## interstitial H near the interface of SiO2 on Si0.75Ge0.25(110) strained to Si, 0.1 Å into the Si0.75Ge0.25 from interface 2, bonded to 2 Si at charge +1, bonded to 1 Si at charge -1
HISS results
remark: one site in one model; shallow levels aren't counted; its depth differs with its charge
thermodynamically stable charge state for EF at the Si₀.₇₅Ge₀.₂₅ valence band maximum: 1 e
q(EF = E_CBM), Si₀.₇₅Ge₀.₂₅: -1 e